Calculated properties

Task: estimate the ωB97X-D3(BJ) result for gaseous SiFCl2⁻ (singlet, anion of: dichlorofluorosilyl radical).
Answer: E_ZPE 0.135 eV